Computed values

ScLaO3 [C2/c, monoclinic] / MACE-MPA-0 (machine-learned potential) / Debye temperature from elastic constants: 497.9 K